| Crystal | Case | Method | Remark | Result |
|---|---|---|---|---|
| bare (-111) surface of monoclinic ZrO2 | etch step ClF3(g) → ClF2 (on 1 O) + F (on 1 Zr) (ClF3 breaking its Cl-F bond), cell area 1.33 nm² | r²SCAN+rVV10 | other bonds change too; so low a frequency is only rough | lower limit for the imaginary reaction-coordinate frequency of the activated complex 30 cm-1 |
| otherwise H-covered Ge(001) with a (2×1) reconstruction | reaction PCl3(g) → PCl2* + Cl* (dissociative adsorption) at the two atoms of one dimer (bare Ge and bare Ge), 2.56 nm² supercell | HSE06-D3(BJ)//r²SCAN+rVV10 | r2SCAN+rVV10 missed its lab check on barriers; a higher saddle may lie on the way | forward reaction barrier from the adsorbed state 0.78 eV; apparent activation energy (TS relative to the separated reactants) -0.29 eV; Ea,rev 2.25 eV; overall activation energy, largest rise from any state to a later one 0.78 eV |
| Hf0.5Zr0.5O2 (polar orthorhombic Pca2₁) doped with Er on 6.25% of the cation sublattice and charge-balanced by vacancies on 1.56% of O sites | ε = 0% (biaxial), (001) film, Hf15Zr15Er2O63 SQS supercell, uniform P reversal along the tetragonal-mediated path | r²SCAN+rVV10 | this method missed its lab check; real films switch at far lower fields | ideal coercive field from the steepest point of the switching energy profile, forward 10.9 MV/cm; intrinsic coercive field for backward switching, from the steepest slope of the energy path 8.4 MV/cm |
| the reaction Co(cyclo[C(CHCH3)CHCHCHCH])(EtCp)* → Co(EtCp)* + cyclo[C(CHCH3)CHCHCHCH]* on Si-terminated CoSi2(111) precovered with 16.1 Si per nm² | 1.49 nm² cell | rev-vdW-DF2 | this method missed its lab check on clean surfaces' barriers; DFT didn't follow the whole path; the clean surface's cell may differ in width; the clean surface's value is doubtful | change in transition-state energy from the clean surface, with both energies relative to the gas -0.28 eV |